Simulation summary

| Crystal | Symmetry | Case | Method | Result |
|---|---|---|---|---|
| Li2BeSi | P63/mmc | - | PBEsol | cell volume per atom 13.6 Å3/atom |
| CaTiOF4 | Cc | - | r2SCAN | density 3.02 g/cm3; energy relative to competing phases 14 meV per atom; energy of cohesion 5.72 eV atom⁻¹ |
| KTlSe2 | #140 | temperature: 300 | Boltzmann equation in PET-MAD, on a structure that the potential relaxed and DFT didn't | direction-averaged lattice thermal conductivity at 300 K from the phonon BTE with a machine-learning interatomic potential 1.47 W m-1 K-1; phonon thermal conductivity in the direction of highest conductivity at 300 K from Boltzmann transport calculations with an ML potential 2.90 W m-1 K-1; Boltzmann-transport lattice thermal conductivity κ_l along the poorest-conducting direction at 300 K from a machine-learned force field 0.76 W m-1 K-1; κ_ph anisotropy ratio (max/min, 300 K, MLFF + BTE) 3.83; average lattice thermal conductivity without isotope scattering at 300 K from the Boltzmann transport equation with a machine-learned interatomic potential 1.48 W m-1 K-1; average phonon linewidth as a percentage of frequency at 300 K from a BTE calculation with a machine learning potential (MLP) 4.1 % |
| Nd2Mg3O2Br8 | P-3m1 | - | r2SCAN | enthalpy of formation -2.27 eV atom⁻¹ |
| Pb2Pt3O8 | #166 | temperature: 300 | Boltzmann equation in PET-MAD, on a structure that the potential relaxed and DFT didn't | direction-averaged lattice thermal conductivity at 300 K from the phonon BTE with a machine-learning interatomic potential 7.37 W m-1 K-1; phonon thermal conductivity in the direction of highest conductivity at 300 K from Boltzmann transport calculations with an ML potential 9.79 W m-1 K-1; Boltzmann-transport lattice thermal conductivity κ_l along the poorest-conducting direction at 300 K from a machine-learned force field 2.53 W m-1 K-1; κ_ph anisotropy ratio (max/min, 300 K, MLFF + BTE) 3.87; average lattice thermal conductivity without isotope scattering at 300 K from the Boltzmann transport equation with a machine-learned interatomic potential 7.40 W m-1 K-1; average phonon linewidth as a percentage of frequency at 300 K from a BTE calculation with a machine learning potential (MLP) 1.2 % |
| RbCu3Br4 | I222 | - | r2SCAN+rVV10 | cell volume per atom 27.2 Å3/atom |
| Rb2Sr(TeO3)2 | #166 | - | r2SCAN | highest Γ-point phonon frequency without LO–TO splitting 768 cm-1 |
| Ti4N5 | #87 | - | PBEsol | density 4.84 g/cm3; density of states at the Fermi energy 0.21 per eV per atom |
| Ti3Sb | #223 | - | r2SCAN | enthalpy of formation -0.44 eV atom⁻¹ |
| NaCuZnTe2 | #119 | - | r2SCAN+rVV10 | enthalpy of formation -0.48 eV atom⁻¹ |
| LiLu2S3 | Immm | - | r2SCAN | cell volume per atom 19.1 Å3/atom |
| Li6Al5H5 | #166 | - | r2SCAN+rVV10 | spin polarization of the current (negative for minority spin) 0.0 %; rms Fermi velocity 9.30 10⁵ m/s; minimum plasma frequency over all directions 0.22 eV; ρ_0λ 21.5 10⁻¹⁶ Ω m²; (ρλ)_min (best transport axis) 14.4 10⁻¹⁶ Ω m²; largest principal plasma frequency 6.02 eV |
| BaBeCl4 | #88 | - | time-dependent LDA | main peak position of the TDDFT energy-loss function 23.7 eV |
| LaAsS | Pnma | - | r2SCAN | cell volume per atom 24.0 Å3/atom |
| Li3RhAl2 | #156 | - | r2SCAN | density 3.55 g/cm3; energy of cohesion 3.28 eV atom⁻¹; density of states at the Fermi energy 0.433 per eV per atom |
| CdSb2S4 | #166 | - | r2SCAN+rVV10 | cell volume per atom 23.2 Å3/atom |
| Mg3Pt3SnGe2 | #119 | - | r2SCAN | enthalpy of formation -0.65 eV atom⁻¹ |
| HgGa2Te4 | #36 | - | r2SCAN | enthalpy of formation -0.36 eV atom⁻¹ |
| Li4NCl | #166 | - | r2SCAN, of the electrons alone, at long wavelengths | real part of the refractive index 1.918; birefringence magnitude 0.010 |
| TlCrS2 | #160 | - | r2SCAN, averaged at 300 K | mean hole effective mass m_h* 0.61 m_0 |
| AsOBr | #4 | - | HSE06 | computed smallest direct gap 4.36 eV |
| Zr6OsIn2 | P-62m | - | r2SCAN | enthalpy of formation -0.35 eV atom⁻¹ |
| K2MgSe2 | #72 | - | GW (G0W0 from r2SCAN) | computed VBM–CBM gap 4.47 eV |
| YTe2 | #129 | - | vdW-DF-cx | magnetization M 0.00 Bohr magnetons per atom |